Simulation summary

| compound | space group | method | ρλ product along the least favorable axis [×10⁻¹⁶ Ω m²] |
|---|---|---|---|
| Y5PtTe4 | I4/mmm | r2SCAN+rVV10 | 95.5 |
| Yb2FeC4 | Ibam | DFT-r2SCAN | 49.6 |